crystal; space group; case; theory; remark; result
*CH3CH(CH3)OH → *CH3C(CH3)OH + *H on N(CH3)2*-precovered Mo(110), 4.5 N(CH3)2* nm⁻²; -; surface cell area 1.12 nm²; r2SCAN+rVV10//rev-vdW-DF2; "the same calculation in rev-vdW-DF2 missed its lab check on clean surfaces' barriers; the layer rearranges into a higher form than its reference, and a lower one may exist; it binds differently on the clean surface"; energy of the transition state less that on the clean surface, both relative to the gas 1.62 eV
amorphous In-Ga-Zn oxide (In:Ga:Zn = 4:1:1); -; "In atom (with a share of the trapped electrons; neighbours O at 2.09, 2.14, 2.15 and 2.20 Å; nearest metal In at 2.77 Å; 5.42 Å from the defect) at interstitial H (charge -1; as a hydroxyl; nearest metals Ga at 2.5 Å, Ga at 2.5 Å, In at 2.6 Å, In at 2.7 Å and In at 2.8 Å)"; r²SCAN; "such values missed their lab check, which had only other elements; a learned potential made the glass; the structure isn't a minimum in HSE06; metals trap two of the electrons, and in HSE06 such forms are almost never as stable as charge +1"; "quadrupole coupling C_Q of ¹¹⁵In 312 MHz; field-gradient asymmetry η 0.38"
SiHMe3 adsorbed on bare β-Si3N4(0001); -; coverage 0.67 per nm², reacted: split into SiC2H7 (on N and Si) and CH3 (on Si), 1 Si-C bond opened; rev-vdW-DF2//r2SCAN+rVV10; "not checked against measurements; the surface is metastable, as it has a lower form; other products may be lower"; reactive adsorption energy from the gas (negative if exothermic) -4.00 eV
titanium nitride; Fm-3m, no. 225; vacancy-assisted Sn migration, substitutional on the N site, paired with V_N; optB86b-vdW on r2SCAN geometries; the same calculation in r2SCAN missed its lab check; activation energy of diffusion at a fixed vacancy concentration 2.83 eV
F/AlN(0001) at θ = 0.75 F per surface Al; -; Cl atom (bonded to Al) of intact adsorbed AlCl3, adsorbed at an areal density of 1.00/nm²; HSE06 ΔSCF on r2SCAN+rVV10 geometries; "not checked against measurements; the slab has an unscreened polarization field; partly dissociated, with a bond stretched by over 18%; at best metastable, as a reacted form is lower; a bond of the surface opens"; core-level Cl 2p3/2 binding-energy shift (relative to Cl bonded to Al in gaseous AlCl3) -1.18 eV
the reaction Ru(cymene)(tmm)* → Ru(CH2C(CH)CH2)(cymene)* + H* on Ru(0001) precovered with 7.5 CO per nm²; -; 1.59 nm² cell, cymene: p-cymene, tmm: trimethylenemethane; optB88-vdW//rev-vdW-DF2; "the same calculation in rev-vdW-DF2 missed its lab check on clean surfaces' barriers; a lower path may have been missed"; activation barrier from the adsorbed reactant 0.40 eV
anatase TiO2 (I41/amd) doped with W on 6.25% of the Ti sites (1.8×10²¹ cm⁻³); -; periodically doped with neutral impurities, r2SCAN cell parameters from before doping, excluding SOC; r²SCAN; the same calculation in HSE06 missed its lab check; "optical effective mass (undoped host with as many electrons in rigid bands) 1.47 m_e; unscreened plasma energy (undoped host with as many electrons in rigid bands) 1.85 eV"
ZrO2 in the polar orthorhombic Pca2_1 phase; -; in-plane lattice fixed to the polar phase's (101) plane at +3% biaxial strain, most stable orientation of this phase; GGA-PBEsol; not checked against measurements; energy relative to the polar Pca21 film 0.0 meV per formula unit